PBEsol gives a (100)-oriented Co3Ag surface (space group Pmmn) (8.2 Å thick film) a total magnetic moment per atom of 1.35 Bohr magnetons per atom.

LDA gives awaruite (Ni3Fe) a total magnetic moment per atom of 1.16 Bohr magnetons per atom. In experiments on it, the saturation moment per atom is 1.2 μB (Cu3Au type, 0 K, ordered state).